{"formula": "B6P", "sg": "R-3m", "xc": "diffusion Monte Carlo on cohesion (with LDA's fixed nodes)", "cohesive energy by diffusion Monte Carlo [eV per atom]": 5.98}